[scalar-relativistic r²SCAN] isolated system of one neutral sodium atom and one neutral vanadium atom, lowest electronic state found, spin-unrestricted: expectation value of S² (1 Å apart) = 6.13, expectation value of S² (1.1 Å apart) = 6.14, expectation value of S² (1.2 Å apart) = 6.14, expectation value of S² (1.3 Å apart) = 6.15, expectation value of S² (1.4 Å apart) = 6.15, expectation value of S² (1.5 Å apart) = 6.17
[r²SCAN+rVV10] rearranged configuration of F-bearing a-SiO2 after F-for-O substitution (4.1 O nm⁻², 2 F per O), 1.45 nm² cell (remark: a rebuilt layer, which a real surface needn't reach; from a provisional projection; one patch of a glass that a learned potential made): mean ICOHP of the intact back bonds to O before the modification (surface Si bonded to 1 F of the added atoms) = -8.98 eV, mean ICOHP of the intact back bonds to O after the modification (surface Si bonded to 1 F of the added atoms) = -9.13 eV
[HSE06 (relaxed in HSE06) + transition-state theory with r²SCAN prefactors] interstitial hydrogen in low-density amorphous InGaZnO4 (5.53 g/cm³), mean over sites (remark: a learned potential made the glass; not checked against measurements; in r2SCAN it would probably ionise first at some sites): log10 of the lowest-barrier hop's rate per second (charge -1, H moves among the metals, at 100 °C) = 0.9, log10 of the lowest-barrier hop's rate per second (charge -1, H moves among the metals, at 250 °C) = 4.3, log10 of the lowest-barrier hop's rate per second (charge -1, H moves among the metals, at 400 °C) = 6.3
[r²SCAN with HSE06 band edges] wurtzite AlN (P63mc), Hf on Al's site, with the pure elements as reservoirs (remark: not checked against measurements): formation energy with Fermi level in mid gap = 0.58 eV, most stable charge with Fermi level in mid gap = 1 e
[transition-state theory on rev-vdW-DF2//r²SCAN+rVV10] Si(110), with one H on each top Si atom, etch step (*Si)(*SiH)2SiF + HF(g) + NH3(g) → (*Si)(*SiH)SiF2 + *SiH2 + NH3(g) (HF breaking the Si-Si chain bond, with NH3 as the proton's relay), 1.25 nm² cell (remark: r2SCAN+rVV10 missed its lab check on barriers): log10 of the rate constant of crossing the barrier in s⁻¹ (from the adsorbed state, 25 °C) = -9.3, log10 of the rate constant of crossing the barrier in s⁻¹ (from the adsorbed state, 250 °C) = -0.3, log10 of the rate constant of crossing the barrier in s⁻¹ (from the adsorbed state, 600 °C) = 4.6
[BEEF-vdW on rev-vdW-DF2 geometries] pristine m-HfO2(-111), ordered monolayer of the thiol C2H6S (R-SH → RS* + H*, R = ethyl, H* on a surface anion), 4.58 molecules per nm², 2 per cell (remark: this kind of calculation missed its lab check; such changes were mostly too negative; protons moved, so the layer isn't quite the equation's product): change in work function on coating (the step in the vacuum level, with no band bending) = -0.88 eV
[RPBE] a 5-atom Ni cluster on Co(0001), unreacted with the surface (remark: the same calculation in r2SCAN+rVV10 missed its lab check): energy of the heaped or upright form less the flat-lying form = 0.85 eV
[TASK on r²SCAN geometries] 1.56 at.% Tl-substituted Si (Fd-3m, impurity density 7.7×10²⁰ cm⁻³), periodic array of neutral dopants, at the undoped r2SCAN lattice, no spin-orbit coupling (remark: the same calculation in HSE06 missed its lab check; the mass is rough, as the band is strongly mixed): optical effective mass of the holes = 0.346 m_e, unscreened plasma energy = 1.76 eV
[r²SCAN-D4//PBE0-D3(BJ)] gas-phase reaction BH2(SiMe3) → BH2 + SiMe3 (remark: not checked against measurements): bond dissociation enthalpy at 298 K = 336.6 kJ/mol
[r2SCAN] oxygen vacancy near the a-HfO2/a-In3GaZn2O8 interface, 0.8 Å into the amorphous HfO2 from interface 1, total charge +1, reaction: H in the O vacancy → the vacancy + H on a nearby anion (remark: one path at one site in one model; more than one step, with one saddle converged; the products have a lower arrangement; only H's modes are counted; not checked against measurements): zero-point correction to the forward barrier (with hydrogen) = -0.080 eV, zero-point correction to the forward barrier (with deuterium) = -0.057 eV, zero-point correction to the reverse barrier (with hydrogen) = -0.223 eV, zero-point correction to the reverse barrier (with deuterium) = -0.158 eV, zero-point correction to the reaction energy (with hydrogen) = 0.143 eV, zero-point correction to the reaction energy (with deuterium) = 0.101 eV
[HSE06 + Boltzmann transport with a constant mean free path] Ta2Be17 (R-3m), r2SCAN structure (remark: the same calculation in r2SCAN missed its lab check): ordinary weak-field Hall coefficient at 295 K (negative if electron-like) (field along a) = 4.01 ×10⁻¹⁰ m³/C, ordinary weak-field Hall coefficient at 295 K (negative if electron-like) (field along c) = 0.804 ×10⁻¹⁰ m³/C, ordinary weak-field Hall coefficient at 295 K (negative if electron-like) (averaged over directions) = 2.94 ×10⁻¹⁰ m³/C
[optB88-vdW//rev-vdW-DF2] elementary step SiH2Cl* → SiHCl* + H* at the Ni/Si-terminated (111) surface of NiSi (remark: not checked against measurements): reaction energy (each species adsorbed separately) = -0.44 eV
[DD-PBE0] O2_i molecule in a-In-Ga-Zn-O at an In:Ga:Zn atomic ratio of 10:1:1, at a site beside a void where it rests at charge 0 as a triplet O2 molecule, with O bonded to Zn at 2.32 Å, and O bonded to no metal (remark: a learned potential made the glass; not checked against measurements, and a related check on crystals missed; one site in one model): transition level below conduction band (0/-2) = 0.43 eV, transition level below conduction band (0/-1) = 0.62 eV, transition level below conduction band (-1/-2) = 0.24 eV
[DD-RSH-CAM] h-BN (P63/mmc), interstitial Au atom (remark: a lower state may be missing; this method missed its lab check on levels): zero phonon line (hole capture at charge 0) = 4.24 eV, relaxation energy (hole capture at charge 0) = 1.12 eV, mean phonon energy (hole capture at charge 0) = 89 meV, classical barrier to nonradiative capture (hole capture at charge 0) = 2.17 eV, emission peak if radiative (hole capture at charge 0) = 3.12 eV, emission width at 300 K (hole capture at charge 0) = 0.77 eV
[r²SCAN+rVV10] bare ruthenium(0001), reaction Hf(NMe2)4 → C8H23HfN4* + H* (by C-H scission; Hf(NMe2)4 = tetrakis(dimethylamido)hafnium) at a full inhibitor layer of acetic acid (bound by AcOH → C2H3O2* + ½ H2; 7.6 per nm²), 1.57 nm² cell (remark: the inhibitors move aside, over an unknown barrier): Bader charge of the reacting Ru atom at the transition state = 0.07 e, Bader charge of the reacting C atom at the transition state = 0.55 e, Bader charge of the reacting H atom at the transition state = -0.14 e
[LAK on r²SCAN geometries] indium zinc oxide (amorphous, 5 In per 1 Zn), O atom (bonded to 3 In at 2.08 to 2.17 Å), defect-free, quenched sample 1 (remark: such values missed their lab check; a learned potential made the glass): quadrupole coupling C_Q of ¹⁷O = 3.41 MHz